Calculated properties

At the r2SCAN level, Si substituting for Al in Sr2PdZnAl6 (R-3) (1 in 24) shows an energy of substitution of 0.51 eV.

According to SCAN+rVV10, a Pt_Al center (site 3 of 3) in hexagonal Al5W (No. 182) (1-in-30 replacement) (remark: doubtful: it includes the strain energy of another functional's geometry) has an energy of substitution of -1.83 eV.

According to SevenNet-l3i5 (machine-learned potential), a F_Cl center in rhombohedral YK3Cl6 (No. 148) (1-in-18 replacement) has an energy of substitution of -1.98 eV.

At the PBEsol level, a Ni_Co center (3-fold site) in triclinic Co2Rb5O4 (No. 2) (1-in-8 replacement) shows an energy of substitution of 0.15 eV.

According to r2SCAN+rVV10, a Te_Ge center in cubic antiperovskite Ca3GeO (1-in-8 replacement) (remark: doubtful: the k-mesh, or the interpolation on it, may be too coarse) has an energy of substitution of -0.40 eV.

According to PBEsol, As substituting for Si in IrPtSi (F-43m) (1 in 8) has an energy of substitution of 1.68 eV.

At the HSE06 level, an Ag_Ir center in tetragonal NiIrBaSi2 (No. 119) (1-in-5 replacement) (remark: doubtful: it includes the strain energy of another functional's geometry) shows an energy of substitution of 2.60 eV.

At the rSCAN level, Br substituting for Se (site 3 of 3) in Sb2Se3 (P21/m) (1 in 24) (remark: doubtful: it includes the strain energy of another functional's geometry) shows an energy of substitution of -0.49 eV.